{"formula": "YTi4N5", "sg": "R-3m", "case": "(10-110) surface", "xc": "RPBE", "O adsorption energy (RPBE) [eV]": -1.135}